{"formula": "am-InGaZnO4", "case": "O atom (bonded to 2 In and 1 Zn; to 2 In, 1 Ga and 1 Zn without the defect; 3.02 Å from the defect) at an O vacancy (charge +2; the missing O was bonded to 2 In and 1 Ga; nearest metals Ga at 2.4 Å, In at 2.5 Å, In at 2.5 Å, Ga at 3.0 Å and Zn at 3.1 Å)", "xc": "HSE06 on r²SCAN geometries", "remark": "such values missed their lab check; a learned potential made the glass", "electric quadrupole coupling constant C_Q of the O-17 nucleus [MHz]": 5.09}